compound, symmetry, case, method, remark, result
C6H11NO5, "P1, #1", "+1.5% strain along [010], no Poisson relaxation", r2SCAN+D3(BJ), -, strain-induced change in total energy 0.287 meV atom⁻¹; uniaxial stress (tension positive) 0.711 GPa
BaSiP2O8, C2/m, -2.4% biaxial strain in the (001) plane, MACE-MPA-0 (machine-learned potential), -, "strain-induced change in total energy 12.28 meV atom⁻¹; average in-plane normal stress (+ tensile, − compressive) -6.505 GPa"
Cu2CdSnTe4, I-42m, -2.4% biaxial strain in the (110) plane, MACE-MPA-0 (machine-learned potential), -, "strain-induced change in total energy 8.194 meV atom⁻¹; average in-plane normal stress (+ tensile, − compressive) -1.754 GPa"
Ag2Ta2Se5S, "Cm, #8", -2% [010] uniaxial strain, PET-OMAD-S (machine-learned potential), -, strain-induced change in total energy 2.756 meV atom⁻¹; uniaxial stress (tension positive) -2.218 GPa
Pt3O8, "R-3, #148", biaxially strained by +2% in the (0001) plane, PET-OMAD-S (machine-learned potential), -, "strain-induced change in total energy 7.110 meV atom⁻¹; average in-plane normal stress (+ tensile, − compressive) 5.011 GPa"
Tl3AsSe3, R3m, +1.5% uniaxial strain along [1-100], PET-OMAD-S (machine-learned potential), -, strain-induced change in total energy 0.186 meV atom⁻¹; uniaxial stress (tension positive) 0.131 GPa
Ta2Cr, "I4/mmm, #139", +1% [110] uniaxial strain, MACE-MPA-0 (machine-learned potential), -, strain-induced change in total energy 0.988 meV atom⁻¹; uniaxial stress (tension positive) 1.995 GPa
BaMg2Au2, "I4/mmm, #139", +1.5% [001] uniaxial strain, PET-OMAD-S (machine-learned potential), -, strain-induced change in total energy 0.775 meV atom⁻¹; uniaxial stress (tension positive) 0.694 GPa
Si-III, -, -3% [110] uniaxial strain, HSE, -, strain-induced change in total energy 9.345 meV atom⁻¹; uniaxial stress (tension positive) -5.586 GPa
Ga2Al2NP3, "P3m1, #156", +1.5% [0001] uniaxial strain, GGA-PBEsol, -, strain-induced change in total energy 2.257 meV atom⁻¹; uniaxial stress (tension positive) 2.711 GPa
HfZrS2Te2, -, "2D sheet, uniaxial strain εyy = +1%, y in-plane and ⊥ shortest lattice vector", GGA-PBEsol, -, strain-induced change in total energy 0.706 meV atom⁻¹; uniaxial stress as force per unit width (positive for tension) 0.624 N/m
B5PAs3Sb, "R3m, #160", biaxially strained by -0.5% in the (0001) plane, MACE-MPA-0 (machine-learned potential), -, "strain-induced change in total energy 0.672 meV atom⁻¹; average in-plane normal stress (+ tensile, − compressive) -1.470 GPa"
Cd3Hg2ZnTe6, "P3m1, #156", biaxially strained by +1.6% in the (0001) plane, GGA-PBEsol, -, "strain-induced change in total energy 3.751 meV atom⁻¹; average in-plane normal stress (+ tensile, − compressive) 1.177 GPa"
Al3N2As, "I-4m2, #119", biaxially strained by +0.75% in the (001) plane, r²SCAN, -, "strain-induced change in total energy 0.729 meV atom⁻¹; average in-plane normal stress (+ tensile, − compressive) 1.237 GPa"
TiPdSi2, P4/mmm, +1% biaxial strain in the (001) plane, MACE-MPA-0 (machine-learned potential), -, "strain-induced change in total energy 1.233 meV atom⁻¹; average in-plane normal stress (+ tensile, − compressive) 1.364 GPa"
Sb4MnSe8, "R-3m, #166", biaxially strained by +0.8% in the (0001) plane, SevenNet-l3i5 (machine-learned potential), -, "strain-induced change in total energy 0.679 meV atom⁻¹; average in-plane normal stress (+ tensile, − compressive) 0.494 GPa"
Pb6STe5, "C2/m, #12", biaxially strained by -1% in the (010) plane, r²SCAN, -, "strain-induced change in total energy 1.851 meV atom⁻¹; average in-plane normal stress (+ tensile, − compressive) -0.888 GPa"
CrSi, "P2_13, #198", biaxially strained by +3% in the (111) plane, r²SCAN, doubtful, strain-induced change in total energy 26.99 meV atom⁻¹
CsHgN3O6, "R3, #146", biaxially strained by -3% in the (0001) plane, PET-OMat-S (machine-learned potential), -, "strain-induced change in total energy 3.289 meV atom⁻¹; average in-plane normal stress (+ tensile, − compressive) -1.119 GPa"
Ga4Al2As3Sb3, "P3m1, #156", biaxially strained by -1.5% in the (0001) plane, GGA-PBEsol, -, "strain-induced change in total energy 5.074 meV atom⁻¹; average in-plane normal stress (+ tensile, − compressive) -2.071 GPa"
Sr6Pt2Au, "P-31m, #162", biaxially strained by -2.4% in the (0001) plane, GGA-PBEsol, -, "strain-induced change in total energy 6.395 meV atom⁻¹; average in-plane normal stress (+ tensile, − compressive) -1.171 GPa"
Fe2Mo, "P6_3/mmc, #194", biaxially strained by +0.75% in the (11-20) plane, MACE-MPA-0 (machine-learned potential), -, "strain-induced change in total energy 1.668 meV atom⁻¹; average in-plane normal stress (+ tensile, − compressive) 2.851 GPa"
CaAgTeF, "P4/nmm, #129", -0.5% [001] uniaxial strain, GGA-PBEsol, -, strain-induced change in total energy 0.079 meV atom⁻¹; uniaxial stress (tension positive) -0.243 GPa
Cd2Hg2S3Se, Pm, -0.75% biaxial strain in the (010) plane, r²SCAN, -, "strain-induced change in total energy 0.846 meV atom⁻¹; average in-plane normal stress (+ tensile, − compressive) -0.601 GPa"